When (111) cleavage through a layer of substitutional Se on Ir sites in iridium [No. 225] (3.91 Se atoms/nm² (1 per 4 primitive in-plane cells), charge-neutral supercell, cleavage plane between atomic layers 2.22 Å apart, Se in the crystal prior to cleavage) is calculated with r2SCAN, the net Bader charge of selenium is 0.25 e, the closest Se-Ir contact is 2.433 Å and the elongation along the sheet normal is 0.11 Å.